Simulation summary

Calculations on GeSi4 (Imm2) with revTPSS yield a computed band gap of 0.4 eV. Experiment gives Si0.8Ge0.2 (alloy, amorphous) an optical gap of 1.62 eV (film, hydrogenated (a-Si1-xGex:H), glow discharge).

With HSE06, we obtain for SrAg2S2 (No. 164) a computed band gap of 1.8 eV.